First-principles data

## RuAlO4 (P21/c), arsenic interstitial defect
r²SCAN results
change of the cell's net moment with one As atom added: 1 μB